Calculated properties

According to GGA-PBEsol, tetragonal Sr₂Ca₂Sb₂S (space group I4/mmm) has a bulk modulus of 41 GPa.
At the GGA-PBEsol level, rhombohedral Sc₂PbSb (space group R-3m) shows a bulk modulus of 65 GPa.
According to GFN1-xTB (tight binding), monoclinic Sn₂Ge₃Si₃ (space group Cm) has a bulk modulus of 74 GPa.
According to GGA-PBEsol, monoclinic Sc₂Si₂Se₇ (space group C2/m) has a bulk modulus of 49 GPa.